Simulation summary

1. amorphous SiO$_2$ with a surface F coverage of 4.1 nm⁻², etch step (*O)3SiF + CF4(g) → (*O)2SiF2 + *OCF3 (CF4 breaking the Si-O back bond), reacting Si: initial d(Si-F) = 1.56 Å, d(Si-O) = 1.61, 1.62, 1.64 Å, 1.64 Å bond broken, 1.45 nm² supercell: HSE06-D3(BJ)//r2SCAN+rVV10 with a ωB97M-V cluster correction (remark: not checked against measurements; one patch of a glass that a learned potential made; one site of one small amorphous model; the surface is metastable, as it has a lower form) ΔE$_{ads}$ prior to reaction (< 0 when bound) -0.24 eV, energy change on forming the product from the separated reactants -1.31 eV
2. β-Si3N4(0001) with 6.0 NH2 and 6.0 NH per nm², reaction N-TaCl4* + N2H4 → N-TaCl3(NHNH2)* + HCl (co-reactant's ligand exchange; following N-H* + TaCl5 → N-TaCl4* + HCl; the grafted Ta is bonded to one N of the surface; one surface proton has also moved), 1.50 nm² cell: rev-vdW-DF2//r2SCAN+rVV10 (remark: not checked against measurements) ΔE$_{ads}$ of the pre-reaction complex (negative when bound) -0.92 eV, reaction energy from separated reactants to separated products at the most favorable site found 0.44 eV
3. hydrogen-terminated silicon (110) with one Si-H bond per top-layer atom, etch step H2O2(g) → H2O (near the surface, with no covalent bond to it) + O (on the site's own Si and its neighbour Si), with the surface's Si-Si (the named bond) parted (the first reaction of H2O2 near the Si-Si chain bond of (*Si)(*SiH)2Si(OH)), simulation box with 1.25 nm² in-plane area: HSE06-D3(BJ)//r2SCAN+rVV10 with a CCSD(T) cluster correction (remark: not checked against measurements) ΔE$_{ads}$ prior to reaction (< 0 when bound) -0.35 eV, energy change on forming the product from the separated reactants -5.28 eV
4. hydroxylated α-Al$_2$O$_3$(0001) slab carrying 15.3 bridging OH groups per square nanometre, reaction O-H* + Ge2H6 → O-GeH3* + GeH4 (first ligand exchange; GeH3 = germyl), simulation box cross-sectional area: 1.37 nm2: r2SCAN+rVV10 (remark: not checked against measurements) ΔE$_{ads}$ of the pre-reaction complex (negative when bound) -0.39 eV, energy of the separated products relative to the separated reactants 0.20 eV, reaction energy from separated reactants to separated products at the most favorable site found -0.03 eV, energy of the adsorbed products relative to the separated reactants, prior to desorption -0.11 eV, energy cost of releasing the product molecule from the surface into the gas phase 0.31 eV
5. clean Ge(001) 2×1, reaction SiF4(g) → SiF3* + F* (dissociative adsorption; the two halves go to the two atoms of one dimer) at whichever two nearby dimer atoms give the lowest path (bare Ge and bare Ge), slab model with a 2.56 nm² lateral cell: rev-vdW-DF2//r2SCAN+rVV10 (remark: not checked against measurements) adsorption energy of the reactant before it reacts (negative values mean binding) -0.24 eV, E(product) − E(separated reactants) -0.28 eV